Ca5Au4In intermetallic in P4/mmm by WC (remark: doubtful: it includes the strain energy of another functional's geometry) => formation energy -0.68 eV/atom